Calculated properties

| Compound | Symmetry | Case | Functional | Remark | Result |
|---|---|---|---|---|---|
| IrCoNiSi6 | Imm2, no. 44 | neutral silicon vacancy (next to 1 Co, 1 Ir, 2 Ni and 6 Si), 36-atom host supercell, chemical potentials taken from the elemental phases | PBEsol | - | energy of formation 2.27 eV |
| Cd4HgTe5 | I-4, no. 82 | (100) face, 20.5 Å thick film | r²SCAN+D4 | - | ionization potential 5.31 eV |
| TiNbP2 | Imm2, no. 44 | (100) face, 9.9 Å thick film | PBEsol | - | work function φ 4.63 eV |
| Mg2Zn3O5 | Cm | Ag substituting for Zn (site 3 of 3), 1 in 9 | PBEsol+D3(BJ) | doubtful: the moment doesn't fit the electron count, so bands are partly filled on this k-mesh | M_tot per cell 0.750 μ_B; maximum site-projected spin moment 0.211 μ_B |